Computed values

| Compound | Symmetry | Method | Calculated VBM–CBM gap [eV] | experimental value |
|---|---|---|---|---|
| Be6CH4Cl12 | #217 | r²SCAN+D3 | 7.42 | - |
| PbSnI4 | #25 | HSE06 | 1.84 | - |
| Ca5P3H | #193 | DD-r²SCANH | 1.59 | - |
| CsHgCl3 | P3221 | HSE06 | 2.23 | - |
| K2MgZrO4 | #12 | r2SCAN | 4.02 | - |
| NaTiO(BO3) | #62 | HSE06 | 4.44 | - |
| ZrO2 | #137 | r²SCAN+rVV10 | 4.59 | band gap = 5.8 eV (tetragonal) |
| Li2TiS3 | #15 | HSE06 | 1.63 | - |
| GaAlS3 | #9 | HSE06 | 3.45 | - |
| Hf4CN3 | #221 | r2SCAN | 0.00 | - |
| BaPb(CO3)2 | #6 | DD-r²SCANH with spin-orbit coupling | 6.72 | - |
| SnBH3S | #156 | r²SCAN+rVV10 | 1.62 | - |